First-principles data

Formula, Symmetry, Theory, Remark, Total magnetic moment per atom [μB/atom]
SrSiN2, Cmce, r2SCAN meta-GGA, -, 0.00
Sc₂Zr₄Ir₃Al, "P4/mbm, #127", r2SCAN meta-GGA, -, 0.00
Rb₂NaAlCl₆, "Fm3̄m, #225", DFT (PBEsol), -, 0.00
SeBr2Cl2, P2/c, r2SCAN+rVV10, -, 0.00
YIr, "Pnma, #62", r2SCAN meta-GGA, -, 0.00
CoPtBe₂, "Fm3̄m, #225", DFT (PBEsol), -, 0.00
CsRbPb₂F₆, "Pmc2₁, #26", r2SCAN meta-GGA, -, 0.00
LiCu₄Be, "P6̄m2, #187", r2SCAN meta-GGA, -, 0.00
ZrTi₃C₄, "Pm3̄m, #221", r2SCAN meta-GGA, -, 0.00
RbAu₂, "Fd3̄m, #227", r2SCAN meta-GGA, -, 0.00
CsTl₃(TeO₃)₂, "P2₁, #4", r2SCAN+rVV10, -, 0.00
Rb₂MgSnO₄, "P2/m, #10", r2SCAN meta-GGA, -, 0.00
LiBaBr₃, "Cmcm, #63", r2SCAN meta-GGA, -, 0.00
NaMg₄V₃O₁₂, "I4̄2d, #122", r2SCAN meta-GGA, -, 0.00
CaMgZnP₂, "P3m1, #156", HSE06 hybrid DFT, -, 0.00
LaPdSb, "P6₃mc, #186", r2SCAN+rVV10, -, 0.00
TbScNb2O8, P2, DFT (PBEsol), 4f moments left out, 0.00
CsPtAg, "P4/mmm, #123", r2SCAN meta-GGA, the magnetic order is undecided, 0.10
KAuPo, "I4₁md, #109", r2SCAN+rVV10, -, 0.00
PtSi, "P2₁3, #198", r2SCAN meta-GGA, -, 0.00
Ti₅MoCuGe, "Pmm2, #25", DFT (PBEsol), -, 0.00
Nb2CuC, P63/mmc, DFT (PBEsol), -, 0.00
SnGeTe₂, "Cm, #8", r2SCAN+rVV10, -, 0.00
Pb2MgTeO6, R-3, HSE06 hybrid DFT, -, 0.00